Computed values

Q: What does PBE0-D3(BJ)//ωB97X-D3(BJ) give for gaseous MoSF2 (name: difluorosulfidomolybdenum) (remark: not checked against measurements)?
A: The ionization energy without geometry relaxation is 9.45 eV, the adiabatic IP is 9.01 eV, the vertical EA is 1.69 eV, the adiabatic electron affinity is 2.16 eV and the E(neutral) − E(anion) at the anion's equilibrium geometry is 2.39 eV.

Task: estimate the CCSD(T) with measured sublimation enthalpies result for the reaction Ru(CH2CHCHCH2)(PhEt)(g) + 12 NH3(g) → Ru(s) + 12 HCN(g) + 20 H2(g) (PhEt: ethylbenzene).
Answer: ΔrH(298 K) 20.02 eV